Simulation summary

r²SCAN with HSE06 band edges run on Ba2AlNbO6 in Fm-3m, Tm on Ba's site (remark: further charges may be stable) finished: unpaired electron count excluding 4f shells at charge +1 = 0.00, unpaired electron count excluding 4f shells at charge 0 = 1
r²SCAN+U+rVV10 run on monoclinic CrF₄ in C2/c finished: ΔE_f = -2.6 eV per atom [measured: CrF4 (phase not stated): formation enthalpy -1247 kJ/mol (298 K)]